Calculations on PrCuSb2 (praseodymium copper antimonide) (No. 129) with PBEsol+SOC yield a N(E) within ~0.2 eV of EF of 2.130 states/eV per atom, a maximum atom-resolved spin moment of 1.860 μB and a magnitude of the largest atomic orbital magnetic moment of 2.008 μB.
Calculations on a thin film exposing the (100) face of RhPdAs (rhodium palladium arsenide) (~8 Å thick, indexed on the ordered crystal's axes, outermost Rh replaced by Ir) with DFT-PBEsol yield a N(E) within ~0.2 eV of EF of 0.561 states/eV per atom.